Calculated properties

* α-cristobalite SiO2(101) slab bearing 4.9 single silanols (≡Si-OH) per square nanometer of surface, band of the bend of OH bonded to Si (mixed with the Si-O stretch of OH bonded to Si; motion of the slab's own bonds; one mode per cell) at the reacting site before the step O-H* + Hf(OEt)4 → O-Hf(OEt)3* + EtOH, 1.6 nm² cell: r²SCAN+rVV10 (remark: such values missed their lab check in r2SCAN+rVV10) harmonic wavenumber 983 cm-1